First-principles data

DFT (r2SCAN) gives the Ta-Nb-Ru compound Ta$_2$NbRu$_3$ (No. 51) a Ta-5d N(E$_F$) per eV per Ta atom of 0.67, a Nb-4d N(E$_F$) per eV per Nb atom of 0.38 and a Ru-4d N(E$_F$) per eV per Ru atom of 0.33.
DFT (r2SCAN) predicts that perovskite-type HoRh$_3$B has a holmium 5d occupation number per atom of 2.0, a Ho 5d-band center vs. E$_F$ (occupied states) of -2.68 eV, a rhodium 4d occupation number per atom of 8.3, a Rh 4d-band center vs. E$_F$ (occupied states) of -2.59 eV, a boron 2p occupation number per atom of 2.4 and a B 2p-band center vs. E$_F$ (occupied states) of -4.40 eV.